Computed values

| formula | space group | theory | enthalpy of mixing ΔH_mix from the Cm end members In2Al2SbAs3 and In2Ga2SbAs3 [meV atom⁻¹] |
|---|---|---|---|
| AlAs3GaIn2Sb | Cm, monoclinic | r2SCAN+SOC | 10.54 |